Computed values

C2/m CuAl(001) on F-43m LiAlGe(110) was studied in r2SCAN+rVV10 (remark: this method failed a lab check: work of separation), where its separation work equals 2.02 J m⁻².
the Ti2GaGe3(111) surface in Amm2 was studied in r²SCAN, where its surface energy equals 1.4 J m⁻².
Within r2SCAN with HSE06 band edges, BeTe (001) with a Mo3Si overlayer (remark: this method failed a lab check: a barrier's change between two contacts on one III–V crystal; this method failed a lab check: a barrier's change between two nitrides or other such compounds on Si or Ge) is found to have an n-type barrier height of 1.94 eV and a p-type barrier height of 0.467 eV.
In2Se3-oct on PbI2 was studied in HSE06 with r2SCAN's spin-orbit shift, where its calculated energy gap of PbI2 equals 2.54 eV and its calculated energy gap of In2Se3-oct equals 1.50 eV.
Pt(111) on CdF2(110) (fluorite structure) was studied in r2SCAN+rVV10 (remark: this method failed a lab check: a work of adhesion's change between two substrates), where its ideal work of separation (W_sep) equals 0.980 J m⁻², its W_ad (capped at 2γ_metal) equals 0.985 J m⁻² and its contact angle θ equals 122 degrees.
Within r2SCAN+rVV10, P4/nmm AgLaOS (001) with a P63/mmc Zr (0001) overlayer is found to have a closest atomic contact across the interface of 2.64 Å and an interface dipole of 0.560 eV.
Within r²SCAN, Sc3MnC4 in Immm is found to have an E_f of -0.6 eV/atom.
In0.125Ga0.875As/Al0.75Ga0.25As0.375P0.625 on GaAs(001) was studied in HSE06 + SOC, where its CBO (Al0.75Ga0.25As0.375P0.625 relative to In0.125Ga0.875As) equals 0.110 eV, its VBO (In0.125Ga0.875As relative to Al0.75Ga0.25As0.375P0.625) equals 0.673 eV, its calculated energy gap of In0.125Ga0.875As equals 1.09 eV and its calculated energy gap of Al0.75Ga0.25As0.375P0.625 equals 1.87 eV.
the Mn4FeCo3(112) surface in Immm was studied in r²SCAN, where its vacuum work function equals 4.3 eV.
Within r2SCAN+rVV10 with HSE06 band edges, the I4/mmm XeF2 (211)/Pm-3m BaSnO3 (100) interface, fit 2 is found to have a VBO (XeF2 relative to BaSnO3) of -1.71 eV and a CBO (XeF2 relative to BaSnO3) of -0.412 eV.
Within r2SCAN+rVV10, Pna21 ZnGeN2 (120) with a P63/mmc Ti3AlC2 (0001) overlayer, fit 2 (remark: this method failed a lab check: work of separation) is found to have a separation work of 4.09 J m⁻².
Ag(111) on SiO2(0001) (quartz structure) was studied in r2SCAN+rVV10 with HSE06 band edges, where its n-type barrier height equals 2.24 eV. In experiments on Ag on SiO2 (amorphous), the Schottky barrier for electrons is 4.2 eV (film, relative to Al barrier taken as 3.2 eV, MOS C-V flatband voltage).
Within r2SCAN+rVV10, P63/mmc BN (0001) with a P4/mmm CoPt (100) overlayer (remark: this method failed a lab check: work of separation) is found to have a separation work of 0.576 J m⁻².
a-Al0.5Sc0.5O1.29N0.14/4H-SiC was studied in r²SCAN (remark: a learned potential made the glass), where its density ρ of the insulating film equals 3.25 g/cm3 and its optical permittivity of the dielectric equals 3.54.
Pm-3m Ca3SnO (100) with a Pm-3n W (100) overlayer, fit 2 was studied in r2SCAN+rVV10 (remark: this method failed a lab check: work of separation), where its separation work equals 2.23 J m⁻².
I4/mmm Bi2O2Te (112) with a P63/mmc InGaO3 (0001) overlayer was studied in r2SCAN+rVV10, where its separation work equals 1.01 J m⁻², its closest atomic contact across the interface equals 1.87 Å and its interface dipole equals 0.265 eV.